Computed values

We ran DD-RSH-CAM on interstitial F in Si2CN4 (Aea2, No. 41) and found that its distance from the F atom to its nearest neighbour, N (charge +1) is 1.37 Å and its distance from the F atom to its nearest neighbour, Si (charge -1) is 1.66 Å.
When interstitial F in w-InN is calculated with HSE06, the distance from the F atom to its nearest neighbour, N (charge +1) is 1.55 Å, the distance from the F atom to its nearest neighbour, In (charge 0) is 2.24 Å and the distance from the F atom to its nearest neighbour, In (charge -1) is 2.23 Å.